Calculated properties

Q: What does r²SCAN+rVV10 give for the reaction Hf* + 4 F* + 2 PMe3(g) → Hf vacancy + HfF4(PMe3)2(g) at a top Hf atom (originally bonded to 6 F) on (100) facet of HfF4 (1.52 nm² cell) (remark: not checked against measurements)?
A: The overall reaction energy per atom removed is 1.87 eV.

Q: What does HSE06-D3(BJ)//r²SCAN+rVV10 give for the etch reaction SnF4(s) + PMe3(g) → SnF4(PMe3)(g) of bulk solid SnF4 [I4/mmm] (remark: only r2SCAN+rVV10 has a lab check's verdict)?
A: The overall reaction energy per atom removed is 0.23 eV.

Q: What does HSE06-D3(BJ)//r²SCAN+rVV10 give for the etch reaction CoCl2(s) + CH3CN(g) → CoCl2(CH3CN)(g) of bulk CoCl2 [R-3m] (remark: only r2SCAN+rVV10 has a lab check's verdict)?
A: The overall reaction energy per atom removed is 1.42 eV.

Q: What does rev-vdW-DF2//r²SCAN+rVV10 give for the reaction Al* + 3 F* + 2 Zn(C2H5)2(g) → Al vacancy + AlF(C2H5)2(g) + 2 ZnF(C2H5)(g) at a top Al atom (originally bonded to 3 F and 3 O) on fluorinated α-Al2O3(0001) with 10.2 F/nm² (in a rebuilt form of the surface, 1.37 nm² cell) (remark: r2SCAN+rVV10 missed its lab check on which materials etch; the starting site has a lower form; the surface has many rebuilt forms, and lower ones may exist)?
A: The overall reaction energy per atom removed is 5.30 eV.

Q: What does RPBE//r²SCAN+rVV10 give for the reaction Cu* + 2 Cl* + 2 H2(g) → Cu vacancy + CuH2(g) + 2 HCl(g) at a top Cu atom (originally bonded to 4 Cl) on (001) facet of CuCl2 (1.67 nm² cell) (remark: r2SCAN+rVV10 missed its lab check on which materials etch; a lower magnetic state may exist; its electronic state is in doubt)?
A: The overall reaction energy per atom removed is 3.50 eV.

Task: estimate the RPBE//r²SCAN+rVV10 result for the etch reaction MgF2(s) + HCOOH(g) → MgF(HCOO)(g) + HF(g) of bulk solid MgF2 [P42/mnm] (remark: only r2SCAN+rVV10 has a lab check's verdict).
Answer: overall reaction energy per atom removed 2.72 eV

Task: estimate the r²SCAN+rVV10 result for the reaction Al* + 3 F* + 2 HI(g) → Al vacancy + AlFI2(g) + 2 HF(g) at a top Al atom (originally bonded to 5 F) on AlF3 in amorphous form (1.39 nm² cell) (remark: this method missed its lab check on which materials etch; one site of one small amorphous model).
Answer: overall reaction energy per atom removed 5.03 eV

Q: What does r²SCAN+rVV10 give for the etch reaction MgCl2(s) + 2 HI(g) → MgI2(g) + 2 HCl(g) of bulk solid MgCl2 [R-3m]?
A: The overall reaction energy per atom removed is 2.56 eV.

Task: estimate the r²SCAN+rVV10 result for the etch reaction NiCl2(s) + 2 SMe2(g) → NiCl2(SMe2)2(g) of bulk NiCl2 [R-3m] (remark: another spin state is close in energy).
Answer: overall reaction energy per atom removed 0.22 eV

Q: What does HSE06-D3(BJ)//r²SCAN+rVV10 give for the reaction Al* + 3 F* + H(Me2amd)(g) → Al vacancy + AlF2(Me2amd)(g) + HF(g) (Me2amd = N,N'-dimethylacetamidinate) at a top Al atom (originally bonded to 4 F and 2 O) on AlOF in amorphous form (in a rebuilt form of the surface, 1.39 nm² cell) (remark: r2SCAN+rVV10 missed its lab check on which materials etch; one site of one small amorphous model)?
A: The overall reaction energy per atom removed is 4.80 eV.

Task: estimate the rev-vdW-DF2//r²SCAN+rVV10 result for the etch reaction GaF3(s) + CH3OH(g) → GaF2(OCH3)(g) + HF(g) of bulk solid GaF3 [R-3c] (remark: only r2SCAN+rVV10 has a lab check's verdict).
Answer: overall reaction energy per atom removed 2.39 eV

Task: estimate the ωB97M-V//r²SCAN+rVV10 result for the reaction Li* + F* + Al(CH3)3(g) → Li vacancy + Li(CH3)(g) + AlF(CH3)2(g) at a top Li atom (originally bonded to 5 F) on (100) facet of LiF (1.18 nm² cell) (remark: r2SCAN+rVV10 missed its lab check on which materials etch).
Answer: overall reaction energy per atom removed 4.53 eV

Task: estimate the rev-vdW-DF2//r²SCAN+rVV10 result for the reaction Hf* + 4 F* + SiBr4(g) → Hf vacancy + HfF3Br(g) + SiFBr3(g) at a top Hf atom (originally bonded to already come out onto the surface, 6.3 Å from its site, and has 6 F) on fluorinated monoclinic HfO2(-111), with 18.3 F per nm² (in a rebuilt form of the surface, 1.31 nm² cell) (remark: r2SCAN+rVV10 missed its lab check on which materials etch; the surface has many rebuilt forms, and lower ones may exist; the surface is metastable, as it has a lower form).
Answer: overall reaction energy per atom removed 1.98 eV

Q: What does r²SCAN+rVV10 give for the reaction Zn* + 2 HCl(g) + 2 pyridine(g) → Zn vacancy holding 2 H + ZnCl2(py)2(g) (py = pyridine) at a top Zn atom (originally bonded to 3 O) on wurtzite-type ZnO(10-10), clean surface (1.34 nm² cell) (remark: not checked against measurements)?
A: The overall reaction energy per atom removed is -3.31 eV.

Task: estimate the r²SCAN+rVV10 result for the etch reaction 1/2 Ga2O3(s) + 3 HCl(g) + TMEDA(g) → GaCl3(TMEDA)(g) + 1.5 H2O(g) (TMEDA = tetramethylethylenediamine) of bulk Ga2O3 [C2/m].
Answer: overall reaction energy per atom removed -1.64 eV

Task: estimate the ωB97M-V//r²SCAN+rVV10 result for the etch reaction ScF3(s) + pyridine(g) → ScF3(py)(g) (py = pyridine) of bulk solid ScF3 [Pm-3m] (remark: only r2SCAN+rVV10 has a lab check's verdict).
Answer: overall reaction energy per atom removed 2.19 eV